DFT results

Fm3̄m HfO₂(111) covered by P4/mmm PdHg(101); r2SCAN+rVV10; d_min (film–substrate): 2.47 Å; interface dipole Δ: 0.57 eV
amorphous Ta0.9Lu0.1O2.4 on GaN; r2SCAN with hybrid band edges (remark: a learned potential made the glass; this method failed a lab check: barrier for electrons); conduction band offset (CBO, the insulator relative to the semiconductor): 1.127 eV
InP/In0.6875Ga0.3125P on InP(110); HSE06 + spin-orbit coupling; conduction-band edge of the second layer above that of the first layer: -0.049 eV; valence-band edge of the first layer above that of the second layer: -0.106 eV; calculated Eg(first layer): 1.384 eV; calculated Eg(second layer): 1.230 eV
Pnma SrCaGe(100) covered by Pm3̄m LaPd₃(111); r2SCAN+rVV10; d_min (film–substrate): 2.50 Å; interface dipole Δ: 1.51 eV
Fd3̄m MgCu₂(110)/R3̄m Sr₂NI(0001) interface; r2SCAN+rVV10 with HSE06 band edges (remark: this method failed a lab check: a barrier's change between two metals on one substrate); Ec − EF at the interface: 0.83 eV; EF − Ev at the interface: 1.97 eV
R3̄c Ga₂O₃(0001) covered by Fm3̄m PbS(111); r2SCAN+rVV10; ideal work of separation: 1.02 J/m^2; d_min (film–substrate): 2.30 Å; interface dipole Δ: -1.11 eV
Cr₃Si/InAlAs₂(110) Schottky contact; r2SCAN with HSE06 band edges (remark: this method failed a lab check: a barrier's change between two contacts on one III–V crystal; this method failed a lab check: a barrier's change between two nitrides or other such compounds on Si or Ge); Ec − EF at the interface: 0.19 eV; EF − Ev at the interface: 1.17 eV
Ta(110) on Zr-ended SrZrO3(101) (orthorhombic perovskite structure); r2SCAN+rVV10; metal–substrate distance: 2.21 Å
P4̄m2 AlInP₂(100) [zincblende (110)] covered by C2/m TaAs₂(201̄); r2SCAN+rVV10 (remark: this method failed a lab check: work of separation); ideal work of separation: 1.17 J/m^2
Fm3̄m Mg₂Sn(111) grown on Pm3̄m CsPbCl₃(100); r2SCAN+rVV10 with HSE06 band edges; valence-band edge of the film above that of the substrate: 1.36 eV
crystalline V₃YN₄/amorphous HfO₂, with 7 interfacial O atoms per nm²; r2SCAN with HSE06 band edges (remark: a learned potential made the glass; doubtful); EF − Ev at the interface: 4.101 eV
4H SiC(112̄0) covered by Pnnm NiSb₂(010); r2SCAN+rVV10 (remark: this method failed a lab check: work of separation); ideal work of separation: 1.73 J/m^2
Sb in place of Si at the interface of SiO2 on Si(001), abrupt model, 1.69×10¹⁴ per cm²; r²SCAN (remark: a nearly equal site gives another shift; energies inside the oxide are probably several eV too high; an idealized interface; this method failed its lab check); energy on the substitutional site in the interior of Si relative to the main interface site: -0.13 eV; E(Si site, 6th atomic layer of Si) − E(main interface site): -0.08 eV; energy for Si-site substitution in the third atomic layer of Si with respect to the main interfacial site: 0.00 eV; energy difference ΔE (substitutional site in the 2nd Si atomic plane minus main interfacial site): 0.09 eV; relative energy E_rel on a lattice site in the 1st atomic plane of Si (main interface site taken as zero): 2.25 eV; dopant energy on the Si sublattice deep inside SiO₂, relative to the primary interface site: 4.99 eV
Fm3̄m Au(111) covered by P6₃/mmc BN(0001); r2SCAN+rVV10 (remark: this method missed its lab check); bulk static dielectric constant of the film material along the film normal: 3.34; bulk ε∞ of the film material along the surface normal: 2.77
Fd3̄m Si(110) grown on P4̄m2 Ga₂AsP(100) [zincblende (110)], coincidence cell 3; r2SCAN+rVV10 with dielectric-dependent hybrid r2SCAN band edges (remark: this method missed its lab check); valence-band edge of the film above that of the substrate: 0.11 eV; conduction-band edge of the film above that of the substrate: -0.62 eV
C2/m TiO(201̄) covered by I4₁/amd Sn(110); r2SCAN+rVV10; ideal work of separation: 1.81 J/m^2; d_min (film–substrate): 2.83 Å; work function difference (film minus the substrate): 1.76 eV
HfGa₃/AlGaN₂(101̄0) Schottky contact; r2SCAN with HSE06 band edges (remark: this method failed its lab check); Ec − EF at the interface: 1.26 eV; EF − Ev at the interface: 2.92 eV
Fm3̄m RbI(100) covered by Pnma GeS(001); r2SCAN+rVV10; ideal work of separation: 0.19 J/m^2; d_min (film–substrate): 3.46 Å; interface dipole Δ: 0.29 eV
R3̄ NiTiO₃(0001) covered by Pm3̄m FeNi₃(111); r2SCAN+rVV10; d_min (film–substrate): 2.08 Å; interface dipole Δ: 1.56 eV
AuSn/Ge(111) Schottky contact; r2SCAN with HSE06 band edges (remark: this method failed its lab check); Ec − EF at the interface: 0.67 eV; EF − Ev at the interface: -0.02 eV
Fm3̄m MgO(100) covered by I4₁/amd CaCrO₄(101); r2SCAN+rVV10; ideal work of separation: 0.71 J/m^2; d_min (film–substrate): 2.23 Å; interface dipole Δ: -1.02 eV
Pb0.5Ba0.5SnO3–LaLuO3 heterointerface, strained to Pb0.5Ba0.5SnO3 (001); a dielectric-dependent hybrid + spin-orbit coupling; valence-band edge of the first layer above that of the second layer: -0.436 eV; calculated Eg(first layer): 3.025 eV; calculated Eg(second layer): 6.594 eV
R3̄m Sr₃P₂O₈(0001) covered by P6₃/mmc MoTe₂(0001); r2SCAN+rVV10; ideal work of separation: 0.32 J/m^2; d_min (film–substrate): 3.40 Å; interface dipole Δ: 0.40 eV
Au/ZnTe(001) Schottky contact; r²SCAN; interface energy per unit area: 0.67 J/m^2